First-principles data

crystal; space group; theory; shear modulus (Hill average) [GPa]; Young's modulus (Hill average) [GPa]; elastic constant C11 [GPa]; elastic constant C12 [GPa]; elastic constant C13 [GPa]; elastic constant C33 [GPa]
Au2CTa2; R-3m, no. 166; MACE-MPA-0 (machine-learned potential); 48.35; 130.9; 237.9; 108.2; 105.5; 229.6